First-principles data

Q: What does WC give for CuBiNF [P3m1]?
A: The calculated E_g is 0.4 eV.

Task: estimate the HSE result for WMoO6 [Pmma].
Answer: calculated E_g 1.2 eV